Simulation summary

## Ge(111) covered by 1 ML Br (one per top Ge atom), etch step (*Ge)3GeBr + H2O(g) → (*Ge)3Ge(OH) + HBr(g) (H2O replacing Br), surface unit cell of 1.25 nm²
transition-state theory on rev-vdW-DF2//r2SCAN+rVV10 results
remark: r2SCAN+rVV10 missed its lab check on barriers
log10 r (r in s⁻¹ per free site) from the gas phase at 1 Torr, 25 °C: -17.4
log10 r (r in s⁻¹ per free site) from the gas phase at 1 Torr, 250 °C: -9.5
log10 r (r in s⁻¹ per free site) from the gas phase at 1 Torr, 600 °C: -5.1
log10 of the unimolecular rate constant in s⁻¹ at 25 °C, adsorbed state to transition state: -10.1